PBEsol+D3(BJ) predicts that a neutral vacancy on the tellurium sublattice (V(Te)) (site 4 of 4) in a sheet of BiSbSeTe2 (relative to the pure elements, supercell of 20 atoms) (remark: doubtful: it includes the strain energy of another functional's geometry) has an E_f of 1.32 eV. vdW-DF-cx gives a (100) slab of In4AlP2As3 (I-4m2, No. 119) (6.3 Å thick) an ionization energy of 5.02 eV. EAM (force field) predicts that the (010) surface of Ti3Cu2Al (Pmmn) (8.3 Å film) has a specific surface energy of 1.58 J/m^2. PBEsol gives silicon replacing antimony (Si(Sb)) (site 3 of 3) in In4Al2As3Sb3 (P3m1, No. 156) (1 in every 9 substituted) a unit-cell edge length a of 4.347 Å, a cell parameter along the c axis of 21.32 Å, an average of the 4 shortest interatomic distances from the doping site of 2.481 Å and a relative change in volume per atom of -1.793 %. LDA predicts that the (001) surface of Ta2NbC3 (Immm) (14.2 Å film) has a work function φ of 4.16 eV. PBE gives ScTaNb2Re2 (Imm2, No. 44) a unit-cell edge length a of 5.301 Å, a lattice parameter b of 5.460 Å and a cell parameter along the c axis of 7.515 Å. vdW-DF-cx predicts that MnCoGe2 (C2/m) (remark: doubtful: it includes the strain energy of another functional's geometry) has an enthalpy of formation of -0.23 eV per atom. PBEsol predicts that MgAl4 (P-1) has a density of states within about 0.4 eV of the Fermi energy of 0.395 states/eV per atom. r²SCAN+D3(BJ) predicts that BaBiO2Cl (Cmcm, No. 63) has an enthalpy of formation of -2.29 eV per atom. PBE predicts that a neutral vacancy on the fluorine sublattice (V(F)) in CaF2 (Fm-3m, No. 225) (supercell of 24 atoms) has a mean radial displacement of the defect's first coordination shell (positive outward) of 0.017 Å and a greatest distance moved by any host atom of 0.023 Å. r2SCAN predicts that ZrHf3O8 (Cmmm, No. 65) has a mean atomic volume of 12.6 A^3/atom. PBEsol gives a (110) slab of Li2PdAl (F-43m, No. 216) (8.6 Å thick) (remark: doubtful) a density of states within about 0.2 eV of the Fermi energy of 0.457 states/eV per atom. PET-OMAD-S+D3(BJ) (machine-learned potential) predicts that Au substituting for Zn in Cd3ZnSe4 (P-43m) (1 in 4) has a ΔE_sub of 2.13 eV. PBEsol predicts that Sb substituting for Si in CrB-type CaSi (Cmcm) (12.5% Sb) has a unit-cell edge length a of 4.517 Å, a lattice parameter b of 10.79 Å, a cell parameter along the c axis of 3.897 Å, an average of the 2 shortest interatomic distances from the doping site of 2.717 Å and a relative change in volume per atom of 2.861 %. r²SCAN+D3(BJ) gives a two-dimensional crystal of Sn3S2Se4 (C2/m, No. 12) (number of layers: 1) an enthalpy of formation of -0.42 eV per atom. LDA predicts that a (10-10) slab of CuO (P6_3mc, No. 186) (5.4 Å thick) has a specific surface energy of 0.69 J/m^2.